Q: What does HISS give for an O vacancy with added 2 F near the interface of HfSiO4 on Si(001) (0.4 Å into the amorphous HfSiO4 from interface 1, the upper (001) face of Si against HfSiO4) (remark: one site in one model; a lower structure may be missing; not checked against measurements)?
A: The Eb relative to 2 isolated F atoms (Eb > 0 if bound), EF at the valence band maximum of Si is 10.16 eV.

Q: What does HISS give for an As vacancy carrying 2 added F near the interface of an Al2O3 layer on Ga-terminated GaAs(001) (1.7 Å into the GaAs from interface 1, the upper cation-terminated (001) face of GaAs against Al2O3) (remark: one site in one model; the defect moves or rebonds away from this site; includes a wider rearrangement of the stack; a lower state of another sort isn't counted; not checked against measurements)?
A: The total binding energy with respect to 2 isolated F atoms (positive = stable), with the charge state held at +1 is 10.02 eV, the Eb(2 F), free-atom reference, positive if bound, EF at EV(GaAs) is 10.02 eV and the binding energy relative to 2 free F atoms (positive if bound), Fermi level at mid-gap of GaAs is 10.02 eV.